Calculated properties

Formula & System & Theory & Remark & Result \\
\hline
am-In$_{2}$O$_{3}$ & O atom (bonded to 4 In; 2.96 Å from the defect) at interstitial H (charge +1; as a hydroxyl; nearest metals In at 2.6 Å, In at 2.6 Å, In at 2.6 Å, In at 2.7 Å and In at 2.8 Å) & LAK on r2SCAN geometries & such values missed their lab check; a learned potential made the glass & electric quadrupole coupling constant C_Q of the O-17 nucleus 2.13 MHz \\
amorphous In-Ga-Zn oxide (In:Ga:Zn = 3:2:1) & O atom (neighbours Ga at 1.85 Å (which has 4 O), In at 2.19 Å (6 O), In at 2.22 Å (4 O); 3.24 Å from the defect) at an O vacancy (charge 0; the missing O was bonded to 3 In and 1 Zn; nearest metals In at 1.9 Å, Zn at 1.9 Å, In at 2.1 Å, In at 3.2 Å and Zn at 3.5 Å) & LAK on r2SCAN geometries & such values missed their lab check; a learned potential made the glass; it may ionize in a larger cell & electric quadrupole coupling constant C_Q of the O-17 nucleus 4.58 MHz; η (EFG) 0.65 \\
amorphous indium zinc oxide with an atomic In:Zn ratio of 5:1 & O atom (bonded to 2 In and 2 Zn; 3.19 Å from the defect) at an O vacancy (charge 0; the missing O was bonded to 2 In and 1 Zn; nearest metals Zn at 1.7 Å, In at 2.1 Å, In at 2.5 Å, Zn at 2.7 Å and In at 3.0 Å) & r2SCAN meta-GGA & such values missed their lab check; a learned potential made the glass; it may ionize in a larger cell & electric quadrupole coupling constant C_Q of the O-17 nucleus -3.12 MHz; η (EFG) 0.56 \\
amorphous indium zinc oxide with an atomic In:Zn ratio of 2:1 & O atom (bonded to 4 In at 2.12 to 2.38 Å), pristine structure from quench run 5 & HSE06 on r2SCAN geometries & such values missed their lab check; a learned potential made the glass & electric quadrupole coupling constant C_Q of the O-17 nucleus 2.79 MHz \\
amorphous indium gallium oxide with an atomic In:Ga ratio of 3:1 & O atom (bonded to 3 In and 1 Ga; 2.64 Å from the defect) at interstitial H (charge -1; as H on metal; nearest metals Ga at 1.6 Å, Ga at 2.9 Å, In at 2.9 Å, In at 3.0 Å and Ga at 3.2 Å) & HSE06 on r2SCAN geometries & such values missed their lab check; a learned potential made the glass; usually not the lowest form at this charge & electric quadrupole coupling constant C_Q of the O-17 nucleus 1.63 MHz \\
amorphous gallium zinc oxide with an atomic Ga:Zn ratio of 5:1 & O atom (bonded to 2 Ga and 1 Zn; 2.98 Å from the defect) at interstitial H (charge -1; as a hydroxyl; nearest metals Ga at 2.4 Å, Ga at 2.5 Å, Ga at 2.6 Å, Ga at 3.1 Å and Ga at 3.2 Å) & LAK on r2SCAN geometries & such values missed their lab check; a learned potential made the glass; metals trap two of the electrons; includes a lasting rearrangement of the glass & electric quadrupole coupling constant C_Q of the O-17 nucleus 4.52 MHz \\
amorphous phase of In-Ga-Zn-O with 2:1:3 cation stoichiometry & O atom (bonded to 2 In, 1 Ga and 1 Zn at 1.84 to 2.36 Å), pristine structure from quench run 5 & r2SCAN meta-GGA & such values missed their lab check; a learned potential made the glass & electric quadrupole coupling constant C_Q of the O-17 nucleus 2.32 MHz; η (EFG) 0.68 \\
amorphous Ga-Zn oxide (Ga:Zn = 1:1) & O atom (bonded to 4 Zn; 2.82 Å from the defect) at an O vacancy holding one H (charge -1; as H on metal; the missing O was bonded to 2 Ga and 2 Zn; nearest metals Ga at 1.7 Å, Zn at 2.1 Å, Ga at 2.3 Å, Zn at 2.4 Å and Zn at 2.8 Å) & LAK on r2SCAN geometries & such values missed their lab check; a learned potential made the glass; it may ionize in a larger cell; metals trap two of the electrons & electric quadrupole coupling constant C_Q of the O-17 nucleus -0.83 MHz \\
amorphous indium gallium oxide with an atomic In:Ga ratio of 1:1 & O atom (bonded to 2 In and 2 Ga; 2.63 Å from the defect) at an O vacancy holding one H (charge +1; as H on metal; the missing O was bonded to 3 Ga; nearest metals Ga at 1.7 Å, Ga at 2.0 Å, Ga at 2.3 Å, Ga at 3.3 Å and In at 3.5 Å) & HSE06 on r2SCAN geometries & such values missed their lab check; a learned potential made the glass & electric quadrupole coupling constant C_Q of the O-17 nucleus 3.00 MHz \\
amorphous In-Zn oxide (In:Zn = 1:2) & O atom (bonded to 1 In and 3 Zn; 2.82 Å from the defect) at an O vacancy holding one H (charge +1; as H on metal; the missing O was bonded to 2 In and 2 Zn; nearest metals Zn at 1.9 Å, In at 2.0 Å, Zn at 2.3 Å, In at 2.4 Å and Zn at 3.3 Å) & HSE06 on r2SCAN geometries & such values missed their lab check; a learned potential made the glass & electric quadrupole coupling constant C_Q of the O-17 nucleus 1.61 MHz \\
amorphous In-Ga-Zn oxide (In:Ga:Zn = 3:1:1) & O atom (bonded to 3 In and 1 Zn; 3.45 Å from the defect) at an O vacancy (charge +2; the missing O was bonded to 3 In; nearest metals In at 2.4 Å, In at 2.5 Å, In at 3.0 Å, Zn at 3.1 Å and In at 3.2 Å) & r2SCAN meta-GGA & such values missed their lab check; a learned potential made the glass & electric quadrupole coupling constant C_Q of the O-17 nucleus -2.07 MHz; η (EFG) 0.42 \\
amorphous gallium zinc oxide with an atomic Ga:Zn ratio of 2:1 & O atom (bonded to 2 Ga and 1 Zn at 1.83 to 1.96 Å), pristine structure from quench run 6 & r2SCAN meta-GGA & such values missed their lab check; a learned potential made the glass & electric quadrupole coupling constant C_Q of the O-17 nucleus 5.27 MHz; η (EFG) 0.76 \\
amorphous In-Ga-Zn oxide (In:Ga:Zn = 1:4:1) & O atom (bonded to 2 In and 2 Ga at 1.87 to 2.33 Å), defect-free, quenched sample 5 & HSE06 on r2SCAN geometries & such values missed their lab check; a learned potential made the glass & electric quadrupole coupling constant C_Q of the O-17 nucleus -2.82 MHz \\
amorphous InGaZnO4 & O atom (bonded to 1 In and 2 Ga; 3.30 Å from the defect) at interstitial H (charge -1; as a hydroxyl; nearest metals Ga at 2.6 Å, Ga at 2.7 Å, In at 2.9 Å, Ga at 3.0 Å and Ga at 3.4 Å) & r2SCAN meta-GGA & such values missed their lab check; a learned potential made the glass; metals trap two of the electrons, and in HSE06 such forms are almost never as stable as charge +1; includes a lasting rearrangement of the glass & electric quadrupole coupling constant C_Q of the O-17 nucleus 5.22 MHz; η (EFG) 0.68 \\
amorphous indium gallium oxide with an atomic In:Ga ratio of 2:1 & O atom (bonded to 2 In and 1 Ga; 2.76 Å from the defect) at interstitial H (charge +1; as a hydroxyl; nearest metals Ga at 2.2 Å, Ga at 2.5 Å, In at 2.7 Å, In at 2.8 Å and Ga at 2.8 Å) & LAK on r2SCAN geometries & such values missed their lab check; a learned potential made the glass & electric quadrupole coupling constant C_Q of the O-17 nucleus 4.16 MHz \\
amorphous phase of In-Ga-Zn-O with 1:1:2 cation stoichiometry & O atom (neighbours Ga at 1.97 Å (which has 4 O), Ga at 1.98 Å (4 O), Zn at 1.99 Å (4 O), In at 2.31 Å (5 O); 1.99 Å from the defect) at an O vacancy (charge +2; the missing O was bonded to 1 Ga and 3 Zn; nearest metals Zn at 1.7 Å, Zn at 2.4 Å, Ga at 2.4 Å, Zn at 3.0 Å and Ga at 3.3 Å) & LAK on r2SCAN geometries & such values missed their lab check; a learned potential made the glass; includes a lasting rearrangement of the glass & electric quadrupole coupling constant C_Q of the O-17 nucleus -1.99 MHz; η (EFG) 0.06 \\
amorphous phase of In-Ga-Zn-O with 2:3:1 cation stoichiometry & O atom (bonded to 1 Ga and 2 Zn at 1.82 to 1.98 Å), pristine structure from quench run 5 & r2SCAN meta-GGA & such values missed their lab check; a learned potential made the glass & electric quadrupole coupling constant C_Q of the O-17 nucleus 5.42 MHz; η (EFG) 0.55 \\
amorphous In-Ga-Zn oxide (In:Ga:Zn = 4:1:1) & O atom (neighbours In at 2.08 Å (which has 4 O), In at 2.19 Å (5 O), In at 2.22 Å (5 O); 2.12 Å from the defect) at an O vacancy with one H 4.0 Å away (charge -1; as H on metal; the missing O was bonded to 4 In; the metals nearest to the vacant site are In at 1.7 Å, In at 1.9 Å, In at 2.0 Å, Zn at 3.7 Å and Ga at 3.8 Å) & HSE06 on r2SCAN geometries & such values missed their lab check; a learned potential made the glass; metals trap two of the electrons, and in HSE06 such forms are almost never as stable as charge +1 & electric quadrupole coupling constant C_Q of the O-17 nucleus 6.10 MHz; η (EFG) 0.15 \\
amorphous In-Ga-Zn oxide (In:Ga:Zn = 1:3:6) & O atom (bonded to 2 Ga and 1 Zn; 2.79 Å from the defect) at an O vacancy holding one H (charge -1; as H on metal; the missing O was bonded to 1 Ga and 3 Zn; nearest metals Zn at 1.9 Å, Zn at 2.0 Å, Ga at 2.1 Å, Zn at 2.7 Å and Ga at 2.8 Å) & LAK on r2SCAN geometries & such values missed their lab check; a learned potential made the glass; metals trap two of the electrons, and in HSE06 such forms are almost never as stable as charge +1 & electric quadrupole coupling constant C_Q of the O-17 nucleus 4.51 MHz \\
amorphous indium gallium oxide with an atomic In:Ga ratio of 1:5 & O atom (bonded to 3 Ga; 2.86 Å from the defect) at interstitial H (charge -1; as H on metal; nearest metals Ga at 1.5 Å, Ga at 2.7 Å, Ga at 2.8 Å, Ga at 2.9 Å and Ga at 3.1 Å) & LAK on r2SCAN geometries & such values missed their lab check; a learned potential made the glass; usually not the lowest form at this charge & electric quadrupole coupling constant C_Q of the O-17 nucleus 5.22 MHz \\
amorphous indium gallium oxide with an atomic In:Ga ratio of 1:2 & O atom (bonded to 3 In and 1 Ga at 1.93 to 2.29 Å), pristine structure from quench run 3 & HSE06 on r2SCAN geometries & such values missed their lab check; a learned potential made the glass & electric quadrupole coupling constant C_Q of the O-17 nucleus 2.36 MHz \\
amorphous Ga2O3 & O atom (bonded to 3 Ga; 3.01 Å from the defect) (the higher in coupling of 2 such) at an O vacancy holding one H (charge -1; as H on metal; the missing O was bonded to 3 Ga; nearest metals Ga at 1.7 Å, Ga at 1.7 Å, Ga at 2.0 Å, Ga at 3.3 Å and Ga at 3.3 Å) & r2SCAN meta-GGA & such values missed their lab check; a learned potential made the glass; metals trap two of the electrons & electric quadrupole coupling constant C_Q of the O-17 nucleus 6.27 MHz; η (EFG) 0.24 \\
amorphous gallium zinc oxide with an atomic Ga:Zn ratio of 1:2 & O atom (bonded to 3 Zn; 2.98 Å from the defect) at an O vacancy holding one H (charge -1; as H on metal; the missing O was bonded to 1 Ga and 3 Zn; nearest metals Zn at 1.8 Å, Zn at 1.9 Å, Zn at 1.9 Å, Ga at 2.3 Å and Zn at 3.2 Å) & LAK on r2SCAN geometries & such values missed their lab check; a learned potential made the glass; metals trap two of the electrons, and in HSE06 such forms are almost never as stable as charge +1 & electric quadrupole coupling constant C_Q of the O-17 nucleus 4.25 MHz \\
amorphous phase of In-Ga-Zn-O with 10:1:1 cation stoichiometry & O atom (bonded to 4 In at 2.13 to 2.30 Å), pristine structure from quench run 6 & r2SCAN meta-GGA & such values missed their lab check; a learned potential made the glass & electric quadrupole coupling constant C_Q of the O-17 nucleus -1.27 MHz; η (EFG) 0.43 \\